Formula, Space group, Functional, Remark, Result, lab value
triclinic C4H10N3O5P, P-1, r²SCAN+rVV10, -, gap slope with pressure 5.8 meV/GPa; calculated gap slope with log volume -0.10 eV; hydrostatic bulk modulus 17.4 GPa, -
orthorhombic ordered Mg0.25Cd0.75O, Cmmm, r²SCAN, -, gap slope with pressure 12.9 meV/GPa; calculated gap slope with log volume -1.94 eV; calculated least direct gap slope with log volume -1.94 eV; hydrostatic bulk modulus 151 GPa, -
orthorhombic Cl5Dy3S2, Pnma, r²SCAN, 4f levels left out, gap slope with pressure 14.6 meV/GPa; calculated gap slope with log volume -0.78 eV; hydrostatic bulk modulus 53.2 GPa, -
C15H10ClNO, P-1, r²SCAN+rVV10, -, gap slope with pressure -103 meV/GPa; calculated gap slope with log volume 1.29 eV; calculated least direct gap slope with log volume 1.27 eV; hydrostatic bulk modulus 12.5 GPa, -
monoclinic CrCuF6K, P2_1/c, r²SCAN+U, -, gap slope with pressure 1.8 meV/GPa; calculated gap slope with log volume -0.08 eV; calculated least direct gap slope with log volume -0.07 eV; log moment slope with log volume 0.06; hydrostatic bulk modulus 46.7 GPa, -
orthorhombic AlBa2ScSe5, Cmc2_1, r²SCAN+rVV10, -, gap slope with pressure -65.5 meV/GPa; calculated gap slope with log volume 2.77 eV; calculated least direct gap slope with log volume 2.20 eV; hydrostatic bulk modulus 42.2 GPa, -
trigonal AgBa7Ga5Se15, P31c, r²SCAN+rVV10, -, gap slope with pressure 54.9 meV/GPa; calculated gap slope with log volume -1.86 eV; calculated least direct gap slope with log volume -1.86 eV; hydrostatic bulk modulus 33.9 GPa, -
α-bismuth monobromide, C2/m, r²SCAN+rVV10, -, gap slope with pressure -155 meV/GPa; calculated gap slope with log volume 2.68 eV; calculated least direct gap slope with log volume 2.68 eV; hydrostatic bulk modulus 17.3 GPa, -
orthorhombic AgInO4Pt, Imma, r²SCAN, -, gap slope with pressure 5.8 meV/GPa; calculated gap slope with log volume -0.79 eV; calculated least direct gap slope with log volume -1.07 eV; hydrostatic bulk modulus 137 GPa, -
tetragonal Ca2MgNP, P4/mmm, r²SCAN, -, gap slope with pressure 5.9 meV/GPa; calculated gap slope with log volume -0.45 eV; calculated least direct gap slope with log volume -0.45 eV; hydrostatic bulk modulus 76.4 GPa, -
La2Fe2O3S2, I4/mmm, r²SCAN, -, gap slope with pressure -2.9 meV/GPa; calculated gap slope with log volume 0.26 eV; calculated least direct gap slope with log volume 0.24 eV; log moment slope with log volume 0.11; hydrostatic bulk modulus 88.7 GPa, -
triclinic K3Os(SO2)(CN)4·H2O, P-1, r²SCAN+rVV10, -, gap slope with pressure 38.9 meV/GPa; calculated gap slope with log volume -1.18 eV; calculated least direct gap slope with log volume -1.18 eV; hydrostatic bulk modulus 30.4 GPa, -
tetragonal Cd4CsP3, P4/mmm, r²SCAN+rVV10, -, gap slope with pressure -3.7 meV/GPa; calculated gap slope with log volume 0.13 eV; calculated least direct gap slope with log volume 0.13 eV; hydrostatic bulk modulus 34.7 GPa, -
K2CdCr2O8·2H2O, P-1, r²SCAN, -, gap slope with pressure -9.3 meV/GPa; calculated gap slope with log volume 0.31 eV; calculated least direct gap slope with log volume -0.08 eV; hydrostatic bulk modulus 33.8 GPa, -
monoclinic CaMnO8S2, C2/m, r²SCAN+U, -, gap slope with pressure -30.6 meV/GPa; calculated gap slope with log volume 1.66 eV; calculated least direct gap slope with log volume 1.70 eV; log moment slope with log volume 0.02; hydrostatic bulk modulus 54.2 GPa, -
LaAsTe, Pnma, r²SCAN+rVV10, -, gap slope with pressure -3.4 meV/GPa; calculated gap slope with log volume 0.22 eV; calculated least direct gap slope with log volume -0.40 eV; hydrostatic bulk modulus 63.5 GPa, -
orthorhombic FHNaO4PSn, Pnma, r²SCAN+rVV10, -, gap slope with pressure -48.6 meV/GPa; calculated gap slope with log volume 1.84 eV; calculated least direct gap slope with log volume 0.34 eV; hydrostatic bulk modulus 37.8 GPa, -
Ca2P2O7, P21/c, r²SCAN, -, gap slope with pressure 36.5 meV/GPa; calculated gap slope with log volume -2.36 eV; calculated least direct gap slope with log volume -2.16 eV; hydrostatic bulk modulus 64.8 GPa, -
triclinic Al3Ba3N5, P-1, r²SCAN, -, gap slope with pressure 1.6 meV/GPa; calculated gap slope with log volume -0.17 eV; calculated least direct gap slope with log volume -0.45 eV; hydrostatic bulk modulus 102 GPa, -
triclinic Ba2MoO5, P1, r²SCAN, -, gap slope with pressure -73.1 meV/GPa; calculated gap slope with log volume 3.13 eV; calculated least direct gap slope with log volume 3.49 eV; hydrostatic bulk modulus 42.8 GPa, -
orthorhombic MgH2 (magnesium hydride), Pbca, r²SCAN, -, gap slope with pressure 38.8 meV/GPa; calculated gap slope with log volume -2.09 eV; calculated least direct gap slope with log volume -2.09 eV; hydrostatic bulk modulus 53.9 GPa, bulk modulus = 49.8 GPa (AuSn2 type)
cubic AsRb3Se16, Fd-3, r²SCAN+rVV10, -, gap slope with pressure -3.0 meV/GPa; calculated gap slope with log volume 0.06 eV; calculated least direct gap slope with log volume 0.00 eV; hydrostatic bulk modulus 19.9 GPa, -
tetragonal AlCuMg30O32, P4/mmm, r²SCAN, -, gap slope with pressure 35.9 meV/GPa; calculated gap slope with log volume -6.02 eV; hydrostatic bulk modulus 168 GPa, -
AgIrF7, Pnma, r²SCAN, -, gap slope with pressure 68.5 meV/GPa; calculated gap slope with log volume -1.24 eV; calculated least direct gap slope with log volume -1.03 eV; log moment slope with log volume -0.15; hydrostatic bulk modulus 18.1 GPa, -
monoclinic P3RhSi3, P2_1, r²SCAN, -, gap slope with pressure 9.0 meV/GPa; calculated gap slope with log volume -1.19 eV; calculated least direct gap slope with log volume -1.62 eV; hydrostatic bulk modulus 132 GPa, -
monoclinic Gd2O6W, -, r²SCAN, -, gap slope with pressure -26.5 meV/GPa; calculated gap slope with log volume 3.24 eV; calculated least direct gap slope with log volume 2.59 eV; log moment slope with log volume 0.02; hydrostatic bulk modulus 122 GPa, -
Sm3AgSiS7, P63, r²SCAN, 4f levels left out, gap slope with pressure -22.5 meV/GPa; calculated gap slope with log volume 1.65 eV; calculated least direct gap slope with log volume 0.91 eV; hydrostatic bulk modulus 73.4 GPa, -
triclinic C12H26Br2CaN6O8, P-1, r²SCAN+rVV10, -, gap slope with pressure -73.4 meV/GPa; calculated gap slope with log volume 1.21 eV; calculated least direct gap slope with log volume 1.16 eV; hydrostatic bulk modulus 16.5 GPa, -
orthorhombic AgAlS4Sn, Imma, r²SCAN, -, gap slope with pressure 24.3 meV/GPa; calculated gap slope with log volume -1.90 eV; calculated least direct gap slope with log volume -1.86 eV; hydrostatic bulk modulus 78.4 GPa, -
MnCr2TaO8, Cmmm, r²SCAN+U, -, gap slope with pressure -2.2 meV/GPa; calculated gap slope with log volume 0.49 eV; calculated least direct gap slope with log volume 0.36 eV; log moment slope with log volume 0.63; hydrostatic bulk modulus 225 GPa, -
tetragonal Al2IrNi2RhTi2, P-4m2, r²SCAN, -, gap slope with pressure -0.1 meV/GPa; calculated gap slope with log volume 0.01 eV; calculated least direct gap slope with log volume 0.21 eV; log moment slope with log volume 0.93; hydrostatic bulk modulus 200 GPa, -
trigonal O9Rh2Sr4Ti, P321, r²SCAN, -, gap slope with pressure 13.5 meV/GPa; calculated gap slope with log volume -1.56 eV; hydrostatic bulk modulus 115 GPa, -